* CdTe:Na (F-43m, N_Na = 9.0×10²⁰ cm⁻³, 6.25% of Cd sites), periodic array of neutral dopants, at the undoped r2SCAN+rVV10 lattice, no spin-orbit coupling: DFT (r2SCAN) (remark: the same calculation in HSE06 missed its lab check) rise of the absorption edge (undoped host with as many holes in rigid bands) 0.386 eV, optical effective mass (undoped host with as many holes in rigid bands) 0.637 m_e, unscreened plasma energy (undoped host with as many holes in rigid bands) 1.40 eV
* A-La2O3, La-site Si complexed with a vacancy on the La sublattice, charge -1, spin 1/2, about C1 symmetry, nucleus: O with 1 O at 2.40 Å and 4 La at 2.40 to 2.51 Å, 2.4 Å from the atom with the most spin: PBEsol on HSE06 geometries (remark: this charge is never the stable one) isotropic ¹⁷O hyperfine coupling a -31.7 MHz, axial ¹⁷O hyperfine coupling b (A∥ = a + 2b) -46.5 MHz, quadrupole coupling eQVzz/h of ¹⁷O -5.04 MHz, net spin on the atom (in its Voronoi cell) 0.307 electrons
* corundum (Al2O3), Al-site Ge complexed with Al-site Zn, in its lowest form at each charge: DFT (r2SCAN) (remark: the supercell may bias an open shell's anisotropy; not checked against measurements) lowest principal value of the elastic dipole (positive if it expands the crystal) (charge +1, Fermi level at the valence band top) 5.2 eV, middle principal value of the elastic dipole (positive if it expands the crystal) (charge +1, Fermi level at the valence band top) 8.3 eV, highest principal value of the elastic dipole (positive if it expands the crystal) (charge +1, Fermi level at the valence band top) 14.6 eV
* 2H-MoS2 (P63/mmc), N on S's site, 2H polytype, at the measured lattice, charge -1, C3v symmetry, local vibrational mode: the 2nd highest of 3, 2-fold degenerate: DFT (r2SCAN) harmonic wavenumber 552 cm-1, harmonic wavenumber (from the fewer displacements used to compare functionals) 555 cm-1, harmonic wavenumber (¹⁵N in place of ¹⁴N at the defect's N) 535 cm-1
* HfB2 (P6/mmm), AlB2-type structure, in shear on (0001) along [1-100], other stresses relaxed: DFT (PBEsol) true shear stress (at 21% shear strain) 42.6 GPa
* amorphous ternary oxide containing indium and gallium in a mole ratio of 1 to 5, O atom (neighbours Ga at 1.98 Å (which has 5 O), Ga at 1.99 Å (5 O), In at 2.08 Å (4 O)), defect-free, quenched sample 7: r2SCAN ΔSCF (remark: not checked against measurements; a learned potential made the glass) core-level O 1s binding-energy shift (relative to its element's mean in the defect-free film) -0.83 eV
* slab of Si0.5Ge0.5(100) with OH and H bonded to the Si and Ge atoms of each dimer, respectively, on alternating sides of the row, etch step (*Ge)2(*GeH)Si(OH) + HF(g) + HF(g) → (*Ge)(*GeH)SiF(OH) + *GeH + HF(g) (HF breaking the Si-Ge back bond, with a second HF as the proton's relay), at the Si that starts bonded to O at 1.66, Ge at 2.39, Ge at 2.39 and Ge at 2.46 Å, whose 2.39 Å bond breaks, 1.22 nm² cell: r2SCAN+rVV10 (remark: its k-points omit Γ, so the gap may be too wide; one random arrangement of the alloy) highest occupied level of the slab (before the step, relative to vacuum) -4.73 eV, lowest unoccupied level of the slab (before the step, relative to vacuum) -3.24 eV, highest occupied level of the slab (after the step, with any gaseous product gone, relative to vacuum) -4.90 eV, lowest unoccupied level of the slab (after the step, with any gaseous product gone, relative to vacuum) -3.28 eV
* a-InGaZnO (In:Ga:Zn = 1:1:4), O atom (bonded to 1 In and 4 Zn; to 1 In and 3 Zn without the defect; 2.95 Å from the defect) at interstitial H (charge +1; as a hydroxyl; nearest metals Zn at 2.4 Å, In at 2.5 Å, Zn at 2.5 Å, In at 2.6 Å and Zn at 2.7 Å): HSE06 on r2SCAN geometries (remark: such values missed their lab check; a learned potential made the glass; includes a lasting rearrangement of the glass) quadrupole coupling C_Q of ¹⁷O 2.41 MHz
* monoclinic ZrO2 (P21/c, monoclinic), Zr-site Co, charge -2, spin 3/2, about C1 symmetry, nucleus: O with 3 Zr at 2.10 to 2.22 Å and 1 Co at 2.25 Å, 2.25 Å from the atom with the most spin: PBEsol on HSE06 geometries isotropic ¹⁷O hyperfine coupling a -9.95 MHz, axial ¹⁷O hyperfine coupling b (A∥ = a + 2b) -3.14 MHz, quadrupole coupling eQVzz/h of ¹⁷O -0.84 MHz, net spin on the atom (in its Voronoi cell) 0.049 electrons
* β-Si3N4(0001) with 6.0 NH2 and 6.0 NH per nm², reaction N-GaMe2* + NH3 + NH3 → N-GaMe(NH2)* + CH4 + NH3 (co-reactant's ligand exchange; following N-H* + GaMe3 → N-GaMe2* + CH4; the grafted Ga is bonded to one N and one NH2 of the surface), 1.50 nm² cell: HSE06-D3(BJ)//r2SCAN+rVV10 calculated gap of the thin slab with its surface states (before the step) 4.33 eV, highest occupied level of the slab (before the step, relative to vacuum) -5.23 eV, lowest unoccupied level of the slab (before the step, relative to vacuum) -0.90 eV, calculated gap of the thin slab with its surface states (at the transition state) 3.75 eV
* GaN, Ga-site Be complexed with Ga-site Fe, charge -1, spin 5/2, about C1 symmetry, nucleus: Fe with 4 N at 1.95 to 1.99 Å, part of the defect and with the most spin: r2SCAN on HSE06 geometries net spin on the atom (in its Voronoi cell) 3.992 electrons
* Cl diffusion along the Σ11 symmetric tilt grain boundary of fcc Cu with boundary plane (332) and tilt axis [1-10]: RPBE (remark: the same calculation in r2SCAN missed its lab check) activation energy including any defect formation (along [1-10]) 0.74 eV, activation energy including any defect formation (along [11-3]) 1.31 eV, activation energy in the easiest direction minus the bulk's -0.51 eV, activation energy in the easiest direction minus the bulk's, plus the segregation energy -1.33 eV